First-principles data

NbPdSi (Pnma, orthorhombic), Ni at the Pd position, sublattice concentration 1/8 | HSE06 hybrid DFT | electronic DOS in a window of about ±0.4 eV centered on the Fermi energy: 0.414 states/eV per atom
Ir₂Al₃ (P-3m1, trigonal), neutral Ir-site vacancy, 45-site supercell | DFT (PBEsol) | electronic DOS in a window of about ±0.4 eV centered on the Fermi energy: 0.465 states/eV per atom
Ti₄AgC₃ (P6₃/mmc, hexagonal), Cu at the Ag position, 25% Cu doping | MGGAC | electronic DOS in a window of about ±0.4 eV centered on the Fermi energy: 0.425 states/eV per atom
NbRu₅NiAl₅ (I-4m2, tetragonal), neutral Ru-site vacancy (next to 6 Al, 2 Nb and 6 Ru), 24-site supercell | r2SCAN+SOC | electronic DOS in a window of about ±0.4 eV centered on the Fermi energy: 0.344 states/eV per atom
CoPtCu12 (R-3) | HSE06 hybrid DFT (remark: not the ground state) | electronic DOS in a window of about ±0.4 eV centered on the Fermi energy: 0.253 states/eV per atom | spin polarisation in the vicinity of the Fermi level: -3.35 % | largest on-site spin moment: 2.026 μ_B | mixing enthalpy with respect to R-3 PtCu₆ and R-3 CoCu₆: 1.646 meV per atom
Zr₂AlC (Cmcm, orthorhombic) | DFT (PBEsol) | electronic DOS in a window of about ±0.4 eV centered on the Fermi energy: 0.422 states/eV per atom
Zr4Ti3N7 (P-1), Fe substituting for Ti (site 2 of 2), 1 in 6 | HISS (remark: doubtful: the cells may be in different spin or electronic states, so their differences needn't come from the stated change) | electronic DOS in a window of about ±0.4 eV centered on the Fermi energy: 0.173 states/eV per atom | spin polarisation in the vicinity of the Fermi level: 4.24 % | total magnetic moment per cell: 3.052 μ_B
YFe₆Ga₆ (Immm, orthorhombic), neutral Fe on the Ga site (site 2 of 3), 26-site supercell | DFT (PBEsol) | electronic DOS in a window of about ±0.4 eV centered on the Fermi energy: 0.635 states/eV per atom | spin polarisation in the vicinity of the Fermi level: -25.88 % | total magnetic moment per cell: 23.66 μ_B | largest on-site spin moment: 2.644 μ_B
ordered Hf₀.₅Zr₀.₅TaGe (I4mm, tetragonal), neutral Zr on the Ta site, 30-site supercell | HSE06 hybrid DFT | electronic DOS in a window of about ±0.4 eV centered on the Fermi energy: 0.404 states/eV per atom
PtNi₂Cu₅ (Pbam, orthorhombic), Ag at the Pt position, sublattice concentration 1/4 | HSE06 hybrid DFT | electronic DOS in a window of about ±0.4 eV centered on the Fermi energy: 0.355 states/eV per atom
CaMg₁₄Hf (P4/mmm, tetragonal), neutral Mg-site vacancy (site 4 of 5), 32-site supercell | LAK | electronic DOS in a window of about ±0.4 eV centered on the Fermi energy: 0.528 states/eV per atom
Ti2Ir6B (P4/mmm), neutral Ir vacancy (13-fold site), 36-atom cell | r2SCAN+SOC | electronic DOS in a window of about ±0.4 eV centered on the Fermi energy: 0.394 states/eV per atom
Ti₇VC₄ (R3m, rhombohedral), neutral C-site vacancy (next to 6 Ti), 24-site supercell | DFT-LDA | electronic DOS in a window of about ±0.4 eV centered on the Fermi energy: 0.806 states/eV per atom
FeB (iron monoboride) (Cmcm, orthorhombic), Ni at the Fe position, sublattice concentration 1/12 | HSE06 hybrid DFT | electronic DOS in a window of about ±0.4 eV centered on the Fermi energy: 0.264 states/eV per atom | spin polarisation in the vicinity of the Fermi level: -8.06 % | total magnetic moment per cell: 28.42 μ_B | largest on-site spin moment: 2.891 μ_B
enargite-type Cu₃SbS₄, Si at the Cu position (site 1 of 2), sublattice concentration 1/12 | BEEF-vdW | electronic DOS in a window of about ±0.4 eV centered on the Fermi energy: 0.467 states/eV per atom
Hf7ZrC3N5 (P3m1), O substituting for N (site 1 of 5), 20% O | r2SCAN meta-GGA | electronic DOS in a window of about ±0.4 eV centered on the Fermi energy: 0.251 states/eV per atom